DFT results

When trigonal lithium silver selenide LiAg₃Se₂ (P3̄m1, no. 164) is calculated with r2SCAN+D4, the formation energy is -0.39 eV/atom.
We ran r2SCAN+rVV10 on triclinic magnesium tin antimonide MgSn₂Sb₂ (P1, no. 1) and found that its density is 4.86 g/cm³, its energy above competing phases is 45 meV/atom and its cohesive energy is 2.99 eV/atom.